formula & space group & case & theory & remark & result \\
\hline
PuOBr (plutonium oxybromide) & #129 & (100) surface plane, film 4.0 angstroms in thickness & PBEsol+U & - & magnetic moment 1.67 Bohr magnetons per atom \\
CoCr$_{2}$B$_{2}$ (101) surface & #127 & film 9.1 angstroms in thickness & r2SCAN+rVV10 & doubtful: it includes the strain energy of another functional's geometry & surface energy γ 3.68 J/m^2 \\